{"compound": "ordered Sc0.875Al0.125N", "space_group": "#47", "system": "neutral missing Sc atom (site 2 of 4), 32-atom simulation cell", "method": "HSE06", "remark": "doubtful: the moment doesn't fit the electron count, so bands are partly filled on this k-mesh", "calculated largest gap near E_F [eV]": 0.339, "calculated highest occupied to lowest unoccupied eigenvalue gap [eV]": 0.000, "net spin magnetic moment per cell [μB]": 1.75, "largest local spin magnetic moment μ_spin [μB]": 0.287}
{"compound": "KLa2TaO6", "space_group": "#146", "method": "HSE06", "calculated largest gap near E_F [eV]": 5.159, "calculated highest occupied to lowest unoccupied eigenvalue gap [eV]": 5.159}
{"compound": "ordered Hg0.75Zn0.25S", "space_group": "#215", "system": "Sb-for-Zn substitution, 1/4 substitution", "method": "rMGGAC", "calculated largest gap near E_F [eV]": 1.037, "calculated highest occupied to lowest unoccupied eigenvalue gap [eV]": 0.000}
{"compound": "K2BaThS4", "space_group": "#10", "method": "HSE06", "calculated largest gap near E_F [eV]": 3.217, "calculated highest occupied to lowest unoccupied eigenvalue gap [eV]": 3.217}
{"compound": "ordered Mg0.4Cd0.6S", "space_group": "#160", "system": "neutral missing S atom (site 5 of 5), 30-atom simulation cell", "method": "CAM-B3LYP", "calculated largest gap near E_F [eV]": 4.821, "calculated highest occupied to lowest unoccupied eigenvalue gap [eV]": 4.821}
{"compound": "LiH3NI", "space_group": "#4", "system": "neutral missing H atom (site 3 of 3), 24-atom simulation cell", "method": "PBEsol+D3(BJ)", "calculated largest gap near E_F [eV]": 2.978, "calculated highest occupied to lowest unoccupied eigenvalue gap [eV]": 0.814}
{"compound": "antimony(III) sulfide (Sb2S3)", "system": "nanosheet", "method": "HSE03", "calculated largest gap near E_F [eV]": 1.857, "calculated highest occupied to lowest unoccupied eigenvalue gap [eV]": 1.857}
{"compound": "kotoite-type Mn3B2O6", "system": "Se-for-O substitution (site 1 of 2), 1/24 substitution", "method": "HSE06", "remark": "not the ground state", "calculated largest gap near E_F [eV]": 3.105, "calculated highest occupied to lowest unoccupied eigenvalue gap [eV]": 3.105, "net spin magnetic moment per cell [μB]": 60, "largest local spin magnetic moment μ_spin [μB]": 4.473}
{"compound": "Cd3Zn4S4Se3", "space_group": "R3m", "method": "TM", "calculated largest gap near E_F [eV]": 0.929, "calculated highest occupied to lowest unoccupied eigenvalue gap [eV]": 0.929}
{"compound": "SrYAuSe3", "space_group": "#63", "system": "Lu-for-Y substitution, 16.7% Lu substitution", "method": "PBEsol", "calculated largest gap near E_F [eV]": 1.043, "calculated highest occupied to lowest unoccupied eigenvalue gap [eV]": 1.043}
{"compound": "ordered ZnS0.25Se0.75", "space_group": "#38", "system": "Te-for-S substitution, 16.7% Te substitution", "method": "MN15", "calculated largest gap near E_F [eV]": 3.737, "calculated highest occupied to lowest unoccupied eigenvalue gap [eV]": 3.737}
{"compound": "wurtzite-derived beryllium silicon nitride", "system": "Se-for-Be substitution, 1/8 substitution", "method": "r²SCAN+rVV10", "calculated largest gap near E_F [eV]": 1.929, "calculated highest occupied to lowest unoccupied eigenvalue gap [eV]": 1.929}
{"compound": "Au4Hf2ZrSn4", "space_group": "#42", "system": "Zn-for-Sn substitution (site 1 of 2), 1/12 substitution", "method": "DD-r²SCANH", "calculated largest gap near E_F [eV]": 0.262}
{"compound": "SrPbTi2O6", "space_group": "#12", "system": "neutral missing O atom (site 1 of 6), 40-atom simulation cell", "observed": "Pb0.5Sr0.5TiO3 (alloy): optical gap = 3.55 eV (film)", "method": "HSE06", "calculated largest gap near E_F [eV]": 2.356, "calculated highest occupied to lowest unoccupied eigenvalue gap [eV]": 1.335}
{"compound": "hexagonal delafossite ScCuO2", "system": "Re-for-Sc substitution, 25% Re substitution", "observed": "undoped ScCuO2 (phase not stated): optical gap = 3.3 eV", "method": "DD-r²SCANH", "calculated largest gap near E_F [eV]": 0.961, "calculated highest occupied to lowest unoccupied eigenvalue gap [eV]": 0.000, "net spin magnetic moment per cell [μB]": 2, "largest local spin magnetic moment μ_spin [μB]": 1.966}
{"compound": "ordered Hg0.25Zn0.75Se0.75Te0.25", "space_group": "#156", "method": "HISS", "calculated largest gap near E_F [eV]": 0.663, "calculated highest occupied to lowest unoccupied eigenvalue gap [eV]": 0.663}
{"compound": "ordered In0.2Ga0.6Al0.2P", "space_group": "#44", "method": "HSE06", "calculated largest gap near E_F [eV]": 2.113, "calculated highest occupied to lowest unoccupied eigenvalue gap [eV]": 2.113}
{"compound": "Cd2Zn5Te7", "space_group": "#1", "system": "Bi-for-Te substitution (site 7 of 7), 1/14 substitution", "method": "r²SCAN+D3(BJ)-ATM", "calculated largest gap near E_F [eV]": 1.221, "calculated highest occupied to lowest unoccupied eigenvalue gap [eV]": 0.000}
{"compound": "ordered Cd0.2Hg0.2Zn0.6Te", "space_group": "#8", "system": "neutral missing Te atom (site 2 of 5), 30-atom simulation cell", "method": "mBEEF", "remark": "doubtful: the cell, or its vacuum, may be too small for this result", "calculated largest gap near E_F [eV]": 0.486, "calculated highest occupied to lowest unoccupied eigenvalue gap [eV]": 0.486}
{"compound": "BaCdOSe", "space_group": "#186", "method": "HSE06", "calculated largest gap near E_F [eV]": 2.595, "calculated highest occupied to lowest unoccupied eigenvalue gap [eV]": 2.595}
{"compound": "SnGe2Se2Te", "space_group": "#156", "method": "HSE06", "calculated largest gap near E_F [eV]": 0.505, "calculated highest occupied to lowest unoccupied eigenvalue gap [eV]": 0.505}
{"compound": "Ga7AlP4As4", "space_group": "P3m1", "system": "Ge substituting for As (site 4 of 4), 1 in 12", "method": "HSE06", "calculated largest gap near E_F [eV]": 1.194, "calculated highest occupied to lowest unoccupied eigenvalue gap [eV]": 0.000}
{"compound": "zircon-type hafnium orthosilicate", "observed": "HfSiO4 (amorphous): band gap = 6.0 eV", "method": "PBEsol+SOC", "calculated largest gap near E_F [eV]": 5.312, "calculated highest occupied to lowest unoccupied eigenvalue gap [eV]": 5.312}
{"compound": "YLuSc2O6", "space_group": "R3", "system": "neutral Sc vacancy (site 2 of 2), 40-atom cell", "method": "HSE06", "calculated largest gap near E_F [eV]": 3.896, "calculated highest occupied to lowest unoccupied eigenvalue gap [eV]": 1.944, "net spin magnetic moment per cell [μB]": 3, "largest local spin magnetic moment μ_spin [μB]": 0.700}
{"compound": "LaTlI", "system": "nanosheet", "method": "HSE06", "calculated largest gap near E_F [eV]": 0.663, "calculated highest occupied to lowest unoccupied eigenvalue gap [eV]": 0.663}
{"compound": "cubic barium tin oxide", "system": "neutral native Ba interstitial, 40-atom simulation cell", "observed": "undoped BaSnO3 (perovskite, Pm-3m): band gap = 3.1 eV", "method": "HSE06", "calculated largest gap near E_F [eV]": 2.171, "calculated highest occupied to lowest unoccupied eigenvalue gap [eV]": 0.000}
{"compound": "Ba2AuN", "space_group": "#166", "system": "As-for-N substitution, 1/13 substitution", "method": "r²SCAN+D3(BJ)", "calculated largest gap near E_F [eV]": 0.762, "calculated highest occupied to lowest unoccupied eigenvalue gap [eV]": 0.762}
{"compound": "cadmium selenide (CdSe)", "space_group": "#160", "system": "neutral missing Se atom (site 1 of 3), 24-atom simulation cell", "observed": "undoped CdSe (phase not stated): band gap = 1.74 eV (bulk material)", "method": "DD-RSH-CAM", "calculated largest gap near E_F [eV]": 2.261, "calculated highest occupied to lowest unoccupied eigenvalue gap [eV]": 2.261}
{"compound": "Co3B2O6", "space_group": "#58", "system": "Ga-for-Co substitution (site 2 of 2), 1/12 substitution", "method": "r²SCAN+rVV10", "remark": "not the ground state", "calculated largest gap near E_F [eV]": 0.952, "calculated highest occupied to lowest unoccupied eigenvalue gap [eV]": 0.000}
{"compound": "Ti2SnPtS8", "space_group": "#156", "system": "neutral Pt antisite on the Ti site (site 1 of 2), 36-atom simulation cell", "method": "HSE06", "calculated largest gap near E_F [eV]": 0.977, "calculated highest occupied to lowest unoccupied eigenvalue gap [eV]": 0.977}
{"compound": "AlSe", "space_group": "P63mc", "system": "As substituting for Se (site 4 of 4), 1 in 24", "method": "HSE06+D3(BJ)", "calculated largest gap near E_F [eV]": 0.940, "calculated highest occupied to lowest unoccupied eigenvalue gap [eV]": 0.409, "net spin magnetic moment per cell [μB]": 1, "largest local spin magnetic moment μ_spin [μB]": 0.236}
{"compound": "Ba2LaFeO6", "space_group": "#225", "system": "neutral missing O atom, 30-atom simulation cell", "method": "PBEsol", "remark": "not the ground state", "calculated largest gap near E_F [eV]": 0.446, "calculated highest occupied to lowest unoccupied eigenvalue gap [eV]": 0.000}